DFT results

monoclinic HfO2, complex of an interstitial H atom and an interstitial N atom, net spin 1 μB at charge +1 and 0 μB at charge 0, in a metastable form at charge 0; HSE06 (remark: one charge is never the lowest (negative U); the host also self-traps holes; such barriers missed their lab check, and real ones can be far lower); classical hole capture barrier at charge 0 from the configuration coordinate diagram 0.13 eV; nonradiative hole capture barrier in the Marcus approximation, charge state 0 before capture 0.08 eV
InGaZnO4 [P2/m], S on O's site, with its cations ordered, on the O site with 2 Ga + 2 Zn neighbours at a mean 1.99 Å, net spin 1 μB at charge +3 and 0 μB at charge +2, in a metastable form at charge +3; DD-r2SCAN (remark: one charge is never the lowest (negative U); an unsure charge correction; such barriers missed their lab check, and real ones can be far lower); classical barrier for electron capture at charge state +3 (configuration-coordinate diagram) 1.82 eV; Marcus barrier for electron capture in charge state +3 1.41 eV; classical hole capture barrier at charge +2 from the configuration coordinate diagram 0.03 eV; nonradiative hole capture barrier in the Marcus approximation, charge state +2 before capture 0.04 eV
Si, substitutional Co dopant, net spin 2 μB at charge -1 and 3 μB at charge -2; r²SCAN (remark: one charge would lose its carrier to a band; from an extrapolated curve; such barriers missed their lab check, and real ones can be far lower); classical hole capture barrier at charge -2 from the configuration coordinate diagram 1.95 eV
4H-SiC, Be-on-C substitution, on the quasi-cubic site of C, net spin 2 μB at charge +2 and 3 μB at charge +1, in a metastable form at charge +2; DD-r2SCAN (remark: it has rearranged away from the named sites; one charge is never the lowest (negative U); one vibration describes it poorly; such barriers missed their lab check, and real ones can be far lower); classical hole capture barrier at charge +1 from the configuration coordinate diagram 0.02 eV; nonradiative hole capture barrier in the Marcus approximation, charge state +1 before capture 0.01 eV
β-Si3N4 [P63/m], Hg on Si's site, net spin 1 μB at charge -1 and 0 μB at charge -2; HISS (remark: from an extrapolated curve; such barriers missed their lab check, and real ones can be far lower); classical hole capture barrier at charge -2 from the configuration coordinate diagram 0.92 eV
GaN, interstitial W atom, net spin 2 μB at charge +2 and 1 μB at charge +1, in a metastable form at charge +2; DD-r2SCAN (remark: the carrier changes its orbital on the way; such barriers missed their lab check, and real ones can be far lower); classical barrier for electron capture at charge state +2 (configuration-coordinate diagram) 0.27 eV; Marcus barrier for electron capture in charge state +2 0.01 eV
α-quartz SiO2, complex of a P-on-Si substitution and a missing O atom, net spin 1 μB at charge +2 and 0 μB at charge +1, in a metastable form at charge +1; HISS (remark: from an extrapolated curve; such barriers missed their lab check, and real ones can be far lower); classical barrier for electron capture at charge state +2 (configuration-coordinate diagram) 2.32 eV